We ran HISS on V_O near the interface of amorphous HfO$_{2}$ deposited on monolayer WS$_{2}$ (z = 4.3 Å into a-HfO$_{2}$ (z = 0 at interface 2), bonding neighbors: 4 Hf) (remark: one site in one model; one charge is only metastable; includes a wider rearrangement of the stack; not converged with the cell's size; a lower structure may be missing; the same calculation in HSE06 missed its lab check) and found that its transition level above valence band of monolayer WS2 (+2/+1) is 3.23 eV and its transition level above valence band of monolayer WS2 (+2/0) is 3.02 eV.